First-principles data

Within r2SCAN+rVV10, TlSrSeBr (R3m) is found to have a mean electron effective mass of 0.43 electron masses. monoclinic lithium magnesium alanate (LiMgAl<sub>3</sub>H<sub>12</sub>) (P2<sub>1</sub>/c) was studied in r2SCAN, where its elastic constant (C11) equals 24.1 GPa, its elastic constant (C12) equals 9.2 GPa, its elastic constant (C13) equals 1.9 GPa, its elastic constant (C22) equals 33.1 GPa, its elastic constant (C23) equals 7.6 GPa and its elastic constant (C33) equals 18.4 GPa.